First-principles data

alpha-Ge, W interstitial defect (Wᵢ) by DD-RSH-CAM (remark: this charge state isn't settled) → distance from the W atom to its nearest neighbour, Ge (charge +2) 2.48 Å